Calculated properties

When a surface Si atom (bonded to H and 2 Si, and to Cl of the adsorbate; 0.1 Å above the adsorbate-free surface's top heavy atom) beside reacted ClF3 (split into Cl (on Si) and 3 × F (on Si)) on H-terminated Si(100)-(2×1) (one H per dimer atom) (coverage 0.85 per nm²) is calculated with PBEsol ΔSCF on r²SCAN+rVV10 geometries (remark: other products may be lower), the EB(Si 2p3/2) (adsorbate-free surface E_vac = 0, calibrated to one experimental line) is 104.96 eV and the Si 2p3/2 core-level shift with respect to the substrate line is 0.97 eV.